formula	symmetry	functional	result
Fe2TiSb	Fm-3m	DFT (r2SCAN)	Fe 3d PDOS per atom integrated over occupied states 7.1; occupied Fe 3d band centre relative to E_F -2.00 eV; Ti 3d PDOS per atom integrated over occupied states 3.0; occupied Ti 3d band centre relative to E_F -2.25 eV; Sb 5s PDOS per atom integrated over occupied states 1.5; occupied Sb 5s band centre relative to E_F -11.42 eV
Ag2 Ca1 F8 Sn1	#10	DFT (r2SCAN)	F 2p PDOS per atom integrated over occupied states 5.7; occupied F 2p band center relative to the valence band maximum -4.36 eV
Cl1 F3 Fr1	#139	DFT (r2SCAN)	Cl 3p PDOS per atom integrated over occupied states 4.0; occupied Cl 3p band center relative to the valence band maximum -3.10 eV; F 2p PDOS per atom integrated over occupied states 5.4; occupied F 2p band center relative to the valence band maximum -3.21 eV
Al1 Hf5 Ru4	#123	DFT (r2SCAN)	Hf 5d PDOS per atom integrated over occupied states 2.9; occupied Hf 5d band centre relative to E_F -3.20 eV; Ru 4d PDOS per atom integrated over occupied states 7.4; occupied Ru 4d band centre relative to E_F -3.16 eV; Al 3p PDOS per atom integrated over occupied states 2.3; occupied Al 3p band centre relative to E_F -3.54 eV
Au1 C1 Sb1 Sc4	#63	DFT (r2SCAN)	Sc 3d PDOS per atom integrated over occupied states 1.8; occupied Sc 3d band centre relative to E_F -2.20 eV; Au 5d PDOS per atom integrated over occupied states 9.6; occupied Au 5d band centre relative to E_F -4.85 eV; C 2p PDOS per atom integrated over occupied states 3.5; occupied C 2p band centre relative to E_F -2.63 eV
Ba2 Br1 Lu1 O3	#129	DFT (r2SCAN)	O 2p PDOS per atom integrated over occupied states 5.2; occupied O 2p band center relative to the valence band maximum -1.45 eV; Br 4p PDOS per atom integrated over occupied states 5.7; occupied Br 4p band center relative to the valence band maximum -2.29 eV
Ca1 La2 N1 Si1	#123	DFT (r2SCAN)	La 5d PDOS per atom integrated over occupied states 2.0; occupied La 5d band centre relative to E_F -2.36 eV; La 4f PDOS per atom integrated over occupied states 0.2; occupied La 4f band centre relative to E_F -2.30 eV; Si 3p PDOS per atom integrated over occupied states 3.3; occupied Si 3p band centre relative to E_F -1.97 eV
Cl5 Gd1 K2	#62	r²SCAN+rVV10	K 3p PDOS per atom integrated over occupied states 6.0; occupied K 3p band center relative to the valence band maximum -10.94 eV; Gd 5d PDOS per atom integrated over occupied states 1.6; Gd 4f PDOS per atom integrated over occupied states 7.1; occupied Gd 4f band center relative to the valence band maximum -3.13 eV; Cl 3p PDOS per atom integrated over occupied states 5.6